First-principles data

[HISS] monoclinic CuSO4 (P2_1/m), 2D form, 1 layer (remark: not the ground state): E_vac − E_CBM = 5.31 eV
[WC] monoclinic GaAlBAs3 (010) surface (Cm), 3.8 Å film: E_vac − E_CBM = 3.55 eV
[DFT-HSE06] BeZnS2, (010) film, about 7 Å thick ({110} on the underlying cubic axes), with Se for the outermost S: E_vac − E_CBM = 2.89 eV
[BEEF-vdW] monoclinic Cu2ZrS3 (P2_1/m), 2D form, 1 layer: E_vac − E_CBM = 4.86 eV
[DFT-PBEsol] AcTlI, 2D form: E_vac − E_CBM = 3.48 eV
[vdW-DF2] HfS2, Ti substituting for Hf in a sheet, 11.1% Ti: E_vac − E_CBM = 5.62 eV
[DFT-r2SCAN] BaCuCrTe3 (P21/m), (010) surface, 4.2 Å film: E_vac − E_CBM = 4.53 eV
[DFT-PBEsol] CaSn2Te3, (001) film, about 13 Å thick ({110} on the underlying cubic axes), with S for the outermost Te: E_vac − E_CBM = 4.29 eV
[DFT-HSE06] monoclinic CdZn3S3Se (010) surface (Cm), 3.9 Å film: E_vac − E_CBM = 3.04 eV
[SCAN+rVV10] monoclinic CsAuClF2 (010) surface (C2/m), 9.8 Å film: E_vac − E_CBM = 5.00 eV
[DFT (LDA)] InGa3Se4, 2D form (remark: doubtful): E_vac − E_CBM = 4.30 eV
[DFT (LDA)] monoclinic BiInTe3 (P2_1/m), 2D form, 2 layers: E_vac − E_CBM = 4.95 eV
[DFT-HSE06] rhombohedral InGaF6 (11-20) surface (R-3), 12.9 Å film: E_vac − E_CBM = 6.01 eV
[r2SCAN+rVV10] SrTa2O6 (C2/m), (010) surface, 7.7 Å film: E_vac − E_CBM = 2.41 eV
[sX-LDA] RbAgS3, (001) slab, about 10 Å thick (on the ordered crystal's own axes): E_vac − E_CBM = 3.18 eV
[DFT-HSE06] RbK4F5, (110) slab, about 11 Å thick ({321} on the underlying cubic axes), with Cs for the outermost K: E_vac − E_CBM = 0.67 eV